| crystal | symmetry | system | theory | calculated smallest direct gap [eV] |
|---|---|---|---|---|
| Na2ZnSiSe4 | I-4 | at 2 GPa | r2SCAN | 2.881 |